At the r2SCAN+D4 level, BeCd2Se3 (space group Cc) shows a mean electronic relative permittivity of 6.290 and a long-wavelength refractive index (mean over directions) of 2.508.
According to DFT-r2SCAN, Zn6SSe2Te3 (space group Pm) has a mean electronic relative permittivity of 7.083 and a long-wavelength refractive index (mean over directions) of 2.661.
According to DFT-PBEsol, K2TlPBr6 (space group R-3) (remark: doubtful) has a mean electronic relative permittivity of 5.485 and a long-wavelength refractive index (mean over directions) of 2.342.
At the DFT-PBEsol level, NaTlSe2S (space group Cm) (remark: doubtful) shows a mean electronic relative permittivity of 11.82 and a long-wavelength refractive index (mean over directions) of 3.438.